Compound, Case, Functional, Remark, Initial-state O 1s binding-energy shift (relative to its element's mean in the defect-free film) [eV], Initial-state O 1s binding-energy shift (relative to the same atom without the defect) [eV]
amorphous ternary oxide containing indium and gallium in a mole ratio of 1 to 5, "O atom (bonded to 3 Ga; 2.93 Å from the defect) at an O vacancy holding one H (charge +1; as H on metal; the missing O was bonded to 3 Ga; nearest metals Ga at 1.9 Å, Ga at 2.2 Å, Ga at 2.5 Å, Ga at 3.4 Å and Ga at 3.4 Å)", r2SCAN, "not checked against measurements; a learned potential made the glass; includes a lasting rearrangement of the glass; without the cell's charged background, about 0.2 eV higher per unit of positive charge; with the core hole its sign may differ", -0.67, 0.08
a-InGaZnO (In:Ga:Zn = 5:1:3), "O atom (bonded to 4 In and 1 Zn; 3.44 Å from the defect) at two interstitial H from a split H2 (charge 0; as one H on metal and a hydroxyl; the metals nearest to either H are Zn at 1.7 Å, Zn at 2.0 Å, In at 2.5 Å, In at 2.6 Å and In at 2.6 Å)", r2SCAN, not checked against measurements; a learned potential made the glass; with the core hole its sign may differ, -0.04, 0.16
amorphous ternary oxide containing indium and zinc in a mole ratio of 1 to 3, "O atom (bonded to 4 Zn; 3.01 Å from the defect) at interstitial H (charge -1; as H on metal; nearest metals Zn at 1.6 Å, Zn at 1.9 Å, In at 2.2 Å, Zn at 3.0 Å and Zn at 3.1 Å)", r2SCAN, "not checked against measurements; a learned potential made the glass; usually not the lowest form at this charge; without the cell's charged background, about 0.2 eV higher per unit of positive charge; with the core hole its sign may differ", 0.03, -0.05
amorphous Ga-Zn oxide (Ga:Zn = 2:1), "O atom (bonded to 1 Ga and 2 Zn; to 1 Ga and 3 Zn without the defect; 3.00 Å from the defect) at an O vacancy with one H 2.5 Å away (charge -1; as H on metal; the missing O was bonded to 2 Ga and 2 Zn; the metals nearest to the vacant site are Zn at 1.6 Å, Ga at 2.1 Å, Ga at 2.2 Å, Zn at 2.4 Å and Ga at 3.6 Å)", r2SCAN, "not checked against measurements; a learned potential made the glass; metals trap two of the electrons; without the cell's charged background, about 0.2 eV higher per unit of positive charge; with the core hole its sign may differ", -0.46, -0.28